Computed values

crystal  symmetry  system  theory  remark  result
antimony(III) telluride  R-3m, rhombohedral  -  vdW-DF2  -  computed minimum direct band gap 0.155 eV
AlB<sub>3</sub>P<sub>4</sub>  Imm2, orthorhombic  -  r²SCAN+D3(BJ)  doubtful  hole conductivity effective mass (directional harmonic mean) 0.447 m₀
BiFeAsS  P4/nmm, tetragonal  -  r²SCAN  -  net magnetization 0.63 μ_B/atom
GaInSeTe  R3m, rhombohedral  under biaxial strain of -3% in the (0001) plane, other dimensions fixed  DFT-LDA  -  strain energy 15.97 meV atom⁻¹; direction-averaged in-plane stress σ<sub>ip</sub> (positive for tension) -3.183 GPa
PbGeMoO<sub>6</sub>  P312, trigonal  -  GGA-PBE  -  lowest ω<sub>opt</sub>(Γ) (< 0 if imaginary) -98.16 cm-1
B2 AlNi  Pm-3m  +3% biaxial strain in the (111) plane  GGA-PBE  -  lowest ω<sub>opt</sub>(Γ) (< 0 if imaginary) 242.5 cm-1
CrAsS4  -  sheet, +2.25% biaxial strain in its plane  GGA-PBE  not the ground state  E<sub>vac</sub> − E<sub>CBM</sub> 5.38 eV
MoWTaP<sub>3</sub>  P3m1, trigonal  -  GGA-PBEsol  -  V/N 14.6 Å³ per atom
Al<sub>2</sub>Hg<sub>3</sub>S<sub>6</sub>  R3, rhombohedral  -  r²SCAN  -  formation enthalpy -0.66 eV per atom
Ge<sub>3</sub>Si<sub>2</sub>C  Cm, monoclinic  -  PBE+rVV10L  doubtful: it includes the strain energy of another functional's geometry  formation enthalpy 0.39 eV per atom
Pd<sub>8</sub>PI  P-4, tetragonal  -  r²SCAN  -  density of states N(E) averaged over approximately E<sub>F</sub> ± 0.2 eV 0.456 states/eV per atom
LiPt6Cd  P4/mmm  -  GGA-PBEsol  -  density of states N(E) averaged over approximately E<sub>F</sub> ± 0.2 eV 0.714 states/eV per atom